Computed values

r2SCAN meta-GGA run on Ca2Rh3AlSi4 [P-4m2], neutral missing rhodium atom (v_{Rh}) (5-fold site), 30-atom supercell, elemental reference states finished: formation energy = 2.3 eV
DFT-LDA run on Sc4BiS2 [P21/m], Pb substituting for Bi, 1 in 4 finished: density of states within about 0.4 eV of the Fermi level = 0.659 states/eV per atom
r2SCAN+SOC run on Hf2Pt2S3Se5, neutral antisite sulfur on the platinum sublattice (S_{Pt}) in a sheet, 36-atom supercell, elemental reference states (remark: doubtful: it includes the strain energy of another functional's geometry) finished: formation energy = 2.7 eV
WC run on (100) Na2CrO4 surface [I-42m], 13.8 Å thick layer finished: electron affinity = 3.6 eV
r2SCAN meta-GGA run on Rh7Ga [Fm-3m], substitutional silicon on the gallium site (Si_{Ga}), 1 out of 4 finished: lattice constant a = 7.587 Å, mean distance from the doped site to its 12 nearest neighbours = 2.656 Å, change in volume per atom = -0.407 %
HSE06 hybrid DFT run on KNaOsCl6 [P312], substitutional zinc on the sodium site (Zn_{Na}), 1 out of 6 (remark: doubtful: the cells may differ in a second way, such as a distortion that only some of them made, so their differences needn't come from the stated change) finished: calculated widest gap near the Fermi level = 0.942 eV, calculated gap between filled and empty levels = 0.214 eV
HSE06 hybrid DFT run on In2Ga4PAs5 [P3m1] finished: calculated widest gap near the Fermi level = 0.783 eV, calculated gap between filled and empty levels = 0.783 eV
HSE06 hybrid DFT run on (11-20) Sr2PdAl surface [R3m], 13.1 Å thick layer finished: calculated band gap = 0.0 eV
HSE06 hybrid DFT run on Mn3Co5Ni2 [P4/mmm] (remark: not the ground state) finished: calculated band gap = 0.0 eV
r2SCAN-L run on ZrCuGa [F-43m], substitutional scandium on the zirconium site (Sc_{Zr}), 1 out of 8 (remark: doubtful: it includes the strain energy of another functional's geometry) finished: substitution energy = 0.2 eV
HISS run on (001) Pd6Au5Al surface [Immm], 18.7 Å thick layer finished: work function = 5.1 eV
HISS run on U2Ir2Tl [P4/mbm] finished: density of states within about 0.4 eV of the Fermi level = 0.495 states/eV per atom, spin polarisation near the Fermi level = 9.82 %, largest spin moment on one atom = 1.888 μB
r2SCAN-L run on Zn3SiGe2P6 [C2] (remark: doubtful: it includes the strain energy of another functional's geometry) finished: formation energy = -0.3 eV per atom
HISS run on CsK3Hf4Te8 [R3m] finished: calculated band gap = 0.0 eV
HSE06 hybrid DFT run on (100) RhCo5Ni2 surface [Pmmn], 4.0 Å thick layer (remark: doubtful: it includes the strain energy of another functional's geometry) finished: surface energy = 1.7 J/m²
r2SCAN meta-GGA run on Pt7Cu [Fm-3m], substitutional palladium on the platinum site (Pd_{Pt}) (next to 12 Pt), 1 out of 28 finished: density of states within about 0.4 eV of the Fermi level = 1.127 states/eV per atom
TASK run on (100) InGa5N6 surface [C2], 14.6 Å thick layer finished: ionization energy = 5.8 eV
r2SCAN+D3(BJ) run on SrAl2S4 [Cccm], substitutional tin on the aluminum site (Sn_{Al}), 1 out of 12 finished: net spin moment of the cell = 1 μB, largest spin moment on one atom = 0.197 μB
HSE06 hybrid DFT run on (110) BaCu4P2 surface [C2/m], 11.4 Å thick layer (remark: doubtful) finished: work function = 4.6 eV
r2SCAN meta-GGA run on Sn4GeSi3 [Amm2], neutral missing tin atom (v_{Sn}) (next to 2 Si and 2 Sn), 32-atom supercell finished: mean outward shift of the defect site's first shell of neighbours = -0.168 Å, largest shift of a host atom = 0.496 Å
DFT-LDA run on LiGaI4 [I-4], substitutional aluminum on the gallium site (Al_{Ga}), 1 out of 5 finished: calculated widest gap near the Fermi level = 2.745 eV, calculated gap between filled and empty levels = 2.745 eV
DFT-LDA run on La2Pd2O5 [P42/m], substitutional gold on the palladium site (Au_{Pd}), 1 out of 8 (remark: doubtful: it includes the strain energy of another functional's geometry) finished: substitution energy = 1.7 eV
vdW-DF-cx run on Ti8In [I4/mmm] (remark: doubtful: it includes the strain energy of another functional's geometry) finished: formation energy = 0.0 eV per atom
DFT (PBEsol) run on Sc2NiPtCu2Sn2 [P-4m2] (remark: doubtful: the cell and its end members may not have kept one structure) finished: energy of mixing from ScPtCuSn and ScNiCuSn in the F-43m structure = 1.704 meV/atom
r2SCAN meta-GGA run on Ti2Pd2Ni2InAl [P-4m2], substitutional silver on the palladium site (Ag_{Pd}), 1 out of 8 finished: substitution energy = 1.5 eV
r2SCAN meta-GGA run on Cu4BiP10 [R3m] finished: lattice constant a = 7.333 Å, lattice constant c = 17.76 Å
HSE06 hybrid DFT run on Sc5Cu4Al, (101) thin film, ≈13-Å-thick layer, film plane {510} in the underlying cubic frame, outermost Cu exchanged for Ag (remark: doubtful) finished: work function = 3.6 eV
HSEsol run on Nb2Ge [I4/mcm] finished: density of states within about 0.4 eV of the Fermi level = 0.519 states/eV per atom
r2SCAN meta-GGA run on Mg2ScSn3, (100) thin film, approximately 9 Å in thickness, {110}-oriented in the parent tetragonal frame, zinc in place of the outermost magnesium finished: density of states within about 0.2 eV of the Fermi level = 0.529 states/eV per atom
DFT (PBEsol) run on ScPd7Ge2, (100) thin film, approximately 8 Å thick, indexed in the ordered unit cell, with Pt on the outermost Pd sites finished: work function = 5.0 eV
SCAN+rVV10 run on SrLa2HfO6 [R3], substitutional sulfur on the oxygen site (S_{O}) (next to 1 Hf, 2 La and 1 Sr), 1 out of 18 (remark: doubtful: it includes the strain energy of another functional's geometry) finished: substitution energy = 3.2 eV
HISS run on (100) SrTcO3 surface [C2/m], 12.2 Å thick layer finished: calculated smallest direct gap = 2.165 eV